Calculated properties

DFT-r2SCAN run on Co2NiPtN (P4/mmm, no. 123) finished: Co 3d PDOS per atom integrated over occupied states = 7.5, centre of gravity of the occupied Co 3d states with respect to the Fermi energy = -2.91 eV, Ni 3d PDOS per atom integrated over occupied states = 8.7, centre of gravity of the occupied Ni 3d states with respect to the Fermi energy = -2.28 eV, Pt 5d PDOS per atom integrated over occupied states = 9.2, centre of gravity of the occupied Pt 5d states with respect to the Fermi energy = -3.16 eV
r²SCAN+rVV10 run on Cs2(C6HO4Cl2)2(C6H2O4Cl2)·6H2O (P-1, no. 2) finished: hole effective mass at 11° from [111] = 2.0 m_0, hole effective mass at 11° from [11−1] = 5.3 m_0
r²SCAN+rVV10 run on C12H10I3N2Sb (P-1) finished: electron effective mass at 11° from the normal to the ac plane = 3.3 m_0, electron effective mass along a direction 21° from [101] = 3.7 m_0, electron effective mass along a direction 10° from [10−1] = 20 m_0
DFT-r2SCAN run on Y2Pd4SnGe3 (P-4m2, no. 115) finished: Vzz at the Y nucleus = 2.97 ×10²¹ V/m², quadrupole asymmetry parameter for yttrium = 0.27, Vzz at the Sn nucleus = -13.3 ×10²¹ V/m², quadrupole asymmetry parameter for tin = 0.00
r²SCAN+rVV10 run on Sr4SbBr5 (Immm) finished: minimum strontium–bromine bond distance d_min = 3.07 Å, minimum strontium–antimony bond distance d_min = 3.19 Å
DFT-r2SCAN run on Y2Ag3In (Fmmm, no. 69) finished: (ρλ)_max (worst transport axis) = 20.4 ×10⁻¹⁶ Ω m²
DFT-r2SCAN run on NbCoIrGa (F-43m, no. 216) finished: computed minimum direct energy gap = 1.00 eV, computed electronic band gap Eg with SOC included = 0.17 eV
DFT-r2SCAN run on Ba2Pd4AuGe3 (P-4m2, no. 115) finished: ωp = 4.21 eV, RMS Fermi velocity = 5.48 ×10⁵ m/s, ρλ = 15.9 ×10⁻¹⁶ Ω m², min. plasma freq. = 2.68 eV, maximum plasma frequency = 4.80 eV, resistivity × MFP along the best axis = 12.3 ×10⁻¹⁶ Ω m²
r²SCAN+rVV10 run on Rb2Ce3S6 (C2/m, no. 12) finished: ωp = 0.26 eV, RMS Fermi velocity = 0.21 ×10⁵ m/s, ρλ = 174 ×10⁻¹⁶ Ω m², min. plasma freq. = 0.03 eV, maximum plasma frequency = 0.31 eV, resistivity × MFP along the best axis = 116 ×10⁻¹⁶ Ω m²
DFT-r2SCAN run on CaZnGa (P-6m2, no. 187) finished: width of the energy range where the principal components of Re ε differ in sign = 0.00 eV, ⟨ε2^inter⟩ (800–2500 nm) = 16
r²SCAN+rVV10 run on KSr3Br7 (C2/m) finished: energy separation between the two highest valence bands = 0.26 eV
DFT-r2SCAN run on BaAg4Al (P-6m2, no. 187) (remark: metallic, and in good metals electrons carry most of the heat) finished: Pugh's ratio B/G = 3.15, longitudinal speed of sound = 3.52 km s⁻¹, S-wave velocity VS = 1.67 km s⁻¹, average elastic wave velocity vm = 1.87 km s⁻¹, Debye temp. = 198 K, minimum phonon thermal conductivity = 0.48 W/(m·K)
DFT-r2SCAN run on Sr3PdIn3Sn2 (P-62m, no. 189) finished: Fermi-level DOS including spin-orbit effects = 0.39 per eV per atom
r²SCAN+U run on Tl2U3SbO12 (C2/m) finished: net magnetization = 0.06 μB/atom
r²SCAN+U run on MnInAlF6 (P312) finished: electron density-of-states effective mass = 1.4 m_0, effective density of states for electrons at T = 300 K = 4.3e+19 per cm³, CB1–CB2 separation within the CBM spin channel = 1.12 eV, energy distance to the bottom of the conduction band of opposite spin = 0.04 eV, mh* = 1.9 m_0, DOS effective mass m*_DOS (holes) = 1.8 m_0
DFT-r2SCAN run on V4SiC2S (P-6m2, no. 187) finished: Fermi-level density of states = 0.55 per eV per atom